orthorhombic tin monoxide (Pmn21), nanosheet, 3 layers
functional: HSE06@PBE
EA: 3.13 eV
observed: SnO (P4/nmm): electron affinity = 3.8 eV (printed film about 4 nm thick, UPS)

monoclinic ordered Ga0.5Al0.5As (Cm), (010) slab, 10.1 Å film
functional: MS2
EA: 4.42 eV

trigonal ZrPCl (P3m1), nanosheet, 1 layer
functional: DFT-LDA
remark: doubtful
EA: 3.89 eV

cadmium germanium nitride, (11-20)-oriented film, about 8 Å thick (on the ordered crystal's own axes), with Hg for the outermost Cd
functional: DFT (PBE)
EA: 5.03 eV

trigonal lanthanum lutetium oxide (P3m1), (11-20) slab, 7.5 Å film
functional: PBE+D3
EA: 1.25 eV

monoclinic AlTaN2O (Cc), (010) slab, 9.2 Å film
functional: DFT (PBE)
EA: 3.74 eV

rhombohedral ordered GaP0.2As0.8 (R3m), (11-20) slab, 6.0 Å film
functional: DFT (PBE)
EA: 4.70 eV

Bi2Sb2Se3Te3 (Cm), (010) surface, 6.3 Å film
functional: DFT-LDA
EA: 4.37 eV

wurtzite zinc selenide, (10-10) slab, 6.9 Å film
functional: PBE+U
EA: 3.67 eV
observed: ZnSe (F-43m): electron affinity = 4.09 eV (300 K)

Ge2N2O, (110)-oriented film, about 9 Å thick, with As for the outermost N
functional: HSEsol
EA: 5.02 eV

hawleyite (cadmium sulfide), (110) slab, 6.3 Å film
functional: HSE06@PBE
EA: 3.98 eV
observed: CdS (P63mc): electron affinity = 4.5 eV

monoclinic ordered Sn0.5Ge0.5Sb2Te4 (P2/m), nanosheet, 2 layers
functional: HSE06@PBE
EA: 4.06 eV

GeCrTe3, Sb substituting for Ge (Sb_Ge) in a sheet, 1 in 6
functional: LAK
remark: doubtful
EA: 4.77 eV

rhombohedral ordered KCl0.5Br0.5 (R-3m), (11-20) slab, 4.4 Å film
functional: DFT (PBE)
EA: 1.57 eV

thortveitite-type Cd2As2O7 (C2/m), (110) surface, 5.6 Å film
functional: DFT (PBE)
EA: 5.45 eV

Cs2Se3 (Cmc21), (100) surface, 16.2 Å film
functional: DFT (PBE)
EA: 3.52 eV